Simulation summary

compound & case & theory & remark & ε_vert(-2→-1) − E_VBM(In0.5Ga0.5As) [eV] & Franck-Condon relaxation energy in charge state -1 after the vertical transition from -2 [eV] & offset ΔQ of the potential energy minima in the configuration coordinate diagram, -1/-2 [amu^½ Å] \\
\hline
V_As close to the interface of Al2O3 and As-terminated In0.5Ga0.5As(001) & 9.7 Å into the In0.5Ga0.5As from interface 1, the upper As-terminated (001) face of In0.5Ga0.5As against Al2O3, at a site bonded to 2 Ga + 2 In & DFT-HSE06 & one site in one model; one charge is only metastable; not converged with the cell's size; this method missed its lab check; includes rebonding & 0.59 & 0.55 & 9.5 \\